The open step along [11-2] on the N-terminated (111) surface of titanium nitride (TiN) (Fm-3m, No. 225) (unreconstructed, one layer high) was studied in PBEsol (remark: the same calculation in r2SCAN+rVV10 missed its lab check; may include a rearrangement that the flat terrace's cell can't make; the unreconstructed terrace may be unstable against steps), where its E_step per unit length (extrapolated to L → ∞ from terrace widths L = 4.5–13.4 Å) equals -383.3 meV/Å.